DFT results

Within r²SCAN, a Zr substitutional on Al (ZrAl) in normal spinel MgAl2O4 is found to have a distance from the Zr atom to its nearest neighbour, O (charge 0) of 2.12 Å, a displacement of the Zr atom from the lattice site (charge 0) of 0.01 Å, a distance from the Zr atom to its nearest neighbour, O (charge -1) of 2.19 Å and a displacement of the Zr atom from the lattice site (charge -1) of 0.08 Å.